## tetragonal Mn-Ru-Ni-Al compound MnRuNi2Al4 [No. 123]
MACE-MPA-0 (machine-learned potential) results
G_VRH: 77.81 GPa
Hill-averaged Young's modulus: 200.9 GPa
C11: 289.9 GPa
C12: 75.74 GPa
C13: 125.7 GPa
C33: 209.7 GPa

## CdTe [P42/mnm]
DD-RSH-CAM results
calculated lowest direct bandgap: 1.694 eV
experiment: CdTe (zincblende, F-43m): band gap 1.56 eV (300 K)

## Sn2GeSiO8 [I-4]
GGA-PBEsol results
electron band mass: 0.21 m₀

## CoAg6 [R-3m]
EAM (force field) results
remark: without LO-TO splitting
top zone-centre optical mode: 163 cm-1

## tetragonal uranium platinum silicide (UPt2Si2) [No. 129]
AM05 results
remark: doubtful: it includes the strain energy of another functional's geometry
ΔEf: -0.8 eV/atom

## hexagonal uranium cobalt germanide (UCo6Ge6) [No. 191], +0.8% uniaxial strain along [11-20]
MACE-MPA-0 (machine-learned potential) results
strain energy per atom: 0.519 meV atom⁻¹
uniaxial tensile stress (negative in compression): 1.533 GPa

## monoclinic palladium silver sulfide (Pd2AgS4) [No. 10]
r2SCANh results
calculated lowest direct bandgap: 1.016 eV

## tetragonal Mn-Co-Zn compound MnCoZn2 [No. 139], at 3 GPa
vdW-DF results
net spin moment: 1.1 μ_B/atom

## zincblende MgSe [No. 216], +3% biaxial strain in the (001) plane
DSH results
calculated lowest direct bandgap: 4.287 eV
optical transition energy (median): 8.055 eV
experiment: unstrained MgSe (zinc blende, F-43m): band gap 4.05 eV (300 K)

## rhombohedral silver manganese vanadium sulfide (Ag3Mn3VS8) [No. 166], +0.75% biaxial strain in the (0001) plane
GGA-PBEsol results
length of lattice vector a: 6.813 Å
length of lattice vector c: 19.08 Å
ρ: 5.170 g/cc
mean nearest-neighbour distance: 2.440 Å
minimum first-shell coordination distance d_min of V: 2.382 Å
maximum distance from V to its first-shell neighbors: 2.382 Å

## triclinic C10H12P2O4 [No. 2], at 2 GPa
LDA results
electron band mass: 1.40 m₀

## tetragonal lead tin zirconium oxide (Pb2SnZrO6) [No. 123]
r²SCAN results
calculated lowest direct bandgap: 2.937 eV

## monoclinic C2MoN4RuTa4 [No. 8], +0.5% biaxial strain in the (001) plane
AM05 results
electronic density of states near the Fermi level (within about 0.4 eV): 0.433 states/eV per atom
strain energy per atom: 0.804 meV atom⁻¹
mean in-plane stress σ∥ (positive = tensile): 2.300 GPa

## tetragonal neptunium nickel silicide (NpNi2Si2) [No. 139], +1.5% biaxial strain in the (110) plane
GGA-PBEsol results
cell volume per atom: 15 Å³ per atom

## orthorhombic Sc-Mn-Zn compound Sc2MnZn [No. 65], spins parallel
WC results
electronic density of states near the Fermi level (within about 0.4 eV): 1.100 states/eV per atom
spin polarisation near the Fermi level: -44.76 %
maximum site-projected spin moment: 2.024 μ_B

## tetragonal CO2 [No. 136]
LDA results
electron band mass: 0.85 m₀

## PdPtNi4B2 [Amm2], +1.6% biaxial strain in the (001) plane, other dimensions held
optB88-vdW results
electronic density of states near the Fermi level (within about 0.2 eV): 0.655 states/eV per atom

## USn [I41/amd]
optB86b-vdW results
electronic density of states near the Fermi level (within about 0.2 eV): 2.306 states/eV per atom
avg. Fermi velocity vF: 1.595 10⁵ m/s
spin polarisation near the Fermi level: 60.52 %
maximum site-projected spin moment: 2.241 μ_B
total energy with respect to the P4/mmm structure: -25.14 meV atom⁻¹

## triclinic cadmium hafnium tin oxide (Cd4Hf3SnO12) [No. 2], +3% uniaxial strain along [001]
N12-SX results
calculated lowest direct bandgap: 3.793 eV
optical transition energy (median): 9.732 eV

## tetragonal Ni-Mo-Ir compound NiMo5Ir2 [No. 115]
GGA-PBEsol results
electronic density of states near the Fermi level (within about 0.2 eV): 1.017 states/eV per atom

## tetragonal Co-Au compound Co4Au [No. 87], no spin
r²SCAN results
electronic density of states near the Fermi level (within about 0.4 eV): 2.168 states/eV per atom
energy difference ΔE relative to the calculation started from ferromagnetic (FM) order: 602.2 meV per Co atom

## ZrS2O6 [P-3m1]
LDA results
ΔEf: -2.2 eV/atom

## monoclinic Sr-Cd-Sn compound SrCd2Sn2 [No. 11]
LDA results
electronic density of states near the Fermi level (within about 0.2 eV): 0.194 states/eV per atom

## C5H5ClIN [P21/m]
r2SCANh results
calculated lowest direct bandgap: 3.042 eV

## orthorhombic CS2 [No. 64]
HSE06+D3 results
calculated lowest direct bandgap: 4.263 eV

## monoclinic HInOSe [No. 11]
r²SCAN results
electron band mass: 0.20 m₀

## Hf2PdSb3 [P-4m2]
r2SCAN-L results
ΔEf: -0.5 eV/atom

## trigonal lead tin selenide (Pb5SnSe6) [No. 164], +3% biaxial strain in the (11-20) plane
B3LYP results
calculated lowest direct bandgap: 1.126 eV

## tetragonal As2KMg4P [No. 123], at 4 GPa
HSE results
length of lattice vector a: 4.277 Å
length of lattice vector c: 9.716 Å
ρ: 2.963 g/cc
mean nearest-neighbour distance: 2.695 Å
minimum first-shell coordination distance d_min of Mg: 2.556 Å
maximum distance from Mg to its first-shell neighbors: 2.668 Å

## triclinic CoH4K2O10S2 [No. 2]
MACE-MPA-0 (machine-learned potential) results
lowest optical phonon frequency at Γ (imaginary shown as negative): 61.19 cm-1

## trigonal cesium potassium rhodium fluoride (CsKRhF6) [No. 156]
HSE results
calculated VBM–CBM gap: 2.2 eV

## tetragonal Cr-Rh compound CrRh5 [No. 123]
LDA results
electronic density of states near the Fermi level (within about 0.2 eV): 1.168 states/eV per atom